Calculated properties

At the LDA level, ZrTaAlC (P-3m1) (remark: doubtful: it includes the strain energy of another functional's geometry) shows an energy relative to the P63mc structure of 39.21 meV/atom.
According to optB88-vdW, WMo2S2Se4 (Cm) (under uniaxial strain of -1.2% in the [010] direction) has an energy relative to the unstrained cell of 1.633 meV/atom and a uniaxial stress, positive in tension of -2.168 GPa.
According to r²SCAN, MgZnO2 (P4/nmm) (-2% biaxial strain in the (001) plane) has a lattice constant a of 2.939 Å, a lattice constant c of 8.639 Å, a density of 5.416 g/cm³, a mean distance to the nearest neighbour of 2.078 Å, a shortest distance from Zn to its first shell of neighbours of 2.078 Å and a longest distance from Zn to its first shell of neighbours of 2.205 Å.
According to r²SCAN, Cd6MgS7 (R3m) (remark: without LO-TO splitting) has a highest zone-center phonon frequency of 376 cm-1.